formula & space group & case & functional & result \\
\hline
Lu2AuO2 & I4/mmm & - & GGA-PBEsol & resistivity ρ at 300 K 18.7 μΩ-cm \\
Sr$_2$Ga$_2$Al$_2$TeS$_7$ & Cm & - & r2SCAN meta-GGA & total (electronic + ionic) dielectric constant 9.3 \\
MgTiCuIn intermetallic & P4mm & - & AM05 & formation energy -0.10 eV atom⁻¹ \\
LaRh$_3$Al$_2$ intermetallic & P6/mmm & in the unit cell of LaAg$_3$Al$_2$ & rev-vdW-DF2 & theoretical energy gap 0.00 eV \\
Ta$_4$NiIr$_7$ intermetallic & C2/m & under biaxial strain of +2% in the (001) plane, other dimensions fixed & PET-OMat-S (machine-learned potential) & strain-induced change in total energy 24.20 meV/atom; average in-plane stress (tensile positive) 11.94 GPa \\
NaLi2Se9 & Imm2 & - & r2SCAN meta-GGA & average DOS within approximately ±0.4 eV of the Fermi level 0.280 states/eV per atom \\
beryllium cadmium zinc sulfide Be$_2$CdZn$_2$S$_5$ & R3m & - & MACE-MPA-0 (machine-learned potential) & minimum optical phonon frequency ω$_{min}$ at the Γ point (imaginary modes negative) 43.10 cm^-1 \\
Ti$_3$Mo$_3$Ge$_2$Si & P$\bar{6}$2m & - & PBEsol+DMFT & largest long-lived d-shell local moment in the paramagnetic state 0.153 μ_B; highest instantaneous on-site magnetic moment of the d electrons 1.754 μ_B; mass enhancement m*/m 1.149 \\
Al$_2$S$_2$Se & C2/m & - & PET-MAD-S 1.6+D3(BJ) (machine-learned potential) & bulk modulus B$_0$ 37 GPa \\
ordered Cd$_{0.5}$Hg$_{0.5}$Te & I$\bar{4}$2d & - & GGA-PBEsol & bulk modulus B$_0$ 42 GPa \\
CsKO2Cl & Cm & on the lattice of CsRbO2Cl & SOGGA & average DOS within approximately ±0.2 eV of the Fermi level 1.870 states/eV per atom \\
AuCu4In2Sn & Pmm2 & - & r2SCAN meta-GGA & average DOS within approximately ±0.4 eV of the Fermi level 0.350 states/eV per atom; maximum zone-centre vibrational frequency of the computational cell 242.6 cm^-1 \\